formula; system; theory; remark; result
bare monoclinic HfO2(001); "Si atom (in C6H16NSi; bonded to 2 H and N, and to O of the surface) of reacted SiH3(NiPr2) (split into C6H16NSi (on Hf and O) and H (on Hf)), coverage 0.95 per nm²"; r2SCAN on r2SCAN+rVV10 geometries; "the surface is metastable, as it has a lower form; other products may be lower"; "Bader charge of Si (ground state) 2.91 e; Bader charge of Si (with the core hole, counting its charge) 2.51 e; adsorbate's gain of Bader electrons with the core hole (which overstates the charge transfer) 0.29"
β-Si3N4 (10-10) surface without adsorbates; "surface Si atom (bonded to 3 N, and to Cl of the adsorbate; 0.4 Å above the adsorbate-free surface's top heavy atom; Si-N 1.68 to 1.73 Å, Si-adsorbate Cl 2.20 Å) beside reacted ZrCl4 (split into Cl2Zr (on N and Si) and 2 × Cl (on Si)), coverage 0.76 per nm²"; r2SCAN on r2SCAN+rVV10 geometries; other products may be lower; "Bader charge of Si (ground state) 3.04 e; Bader charge of Si (with the core hole, counting its charge) 2.86 e"
buckled-dimer Si0.5Ge0.5(100)p(2×2) surface without adsorbates; "surface Si atom (bonded to 3 Ge, and to F of the adsorbate; 0.5 Å below the adsorbate-free surface's top heavy atom) beside reacted BF3 (split into BF2 (on Ge) and F (on Si)), coverage 0.82 per nm²"; r2SCAN on r2SCAN+rVV10 geometries; "one random arrangement of the alloy; other products may be lower"; "Bader charge of Si (ground state) 1.10 e; Bader charge of Si (with the core hole, counting its charge) 0.42 e"